{"compound": "insertion reaction VCl4 + SiF2 → V(SiClF2)Cl3 in the gas phase", "method": "ωB97X-D3(BJ)", "Hirshfeld (stockholder) charge of vanadium in the product [e]": 0.28, "Hirshfeld (stockholder) charge of silicon in the product [e]": 0.38}